Sn<sub>2</sub>Hf<sub>2</sub>S<sub>5</sub>Se<sub>3</sub> [Pm, #6] by r2SCAN+D3(BJ) -> formation energy per atom -1.1 eV per atom
Y<sub>6</sub>AsP<sub>4</sub>Bi [C2/m, #12], +0.8% uniaxial strain along [001] by GGA-PBEsol -> atomic volume 24 Å³ per atom
WZr<sub>4</sub>Ge<sub>3</sub> [I4/mcm, #140] by r2SCAN+SOC -> calculated E<sub>g</sub> 0.0 eV
C<sub>16</sub>H<sub>8</sub>Se<sub>3</sub> [P2<sub>1</sub>2<sub>1</sub>2<sub>1</sub>, #19] by HSE06+D3(BJ) -> calculated E<sub>g</sub> 3.3 eV
Al<sub>4</sub>MgY [F-43m, #216] by GGA-PBEsol -> lowest optical-branch frequency at the BZ center (negative for an imaginary mode) 158.9 cm^-1
AlIn<sub>5</sub>P<sub>4</sub>Sb<sub>2</sub> [Cm, #8], +0.5% uniaxial strain along [010] by HSE06 -> calculated E<sub>g</sub> 0.5 eV
ZnPb<sub>3</sub>S<sub>4</sub> [P-43m, #215] by HSE06 -> calculated direct band gap 1.917 eV, 50th-percentile optical transition energy 5.296 eV
CuInSnTeSe3 [P1], -2.4% uniaxial strain along [010] by PET-OMat-S (machine-learned potential) -> strain energy 1.228 meV atom⁻¹, uniaxial stress (tension positive) -0.576 GPa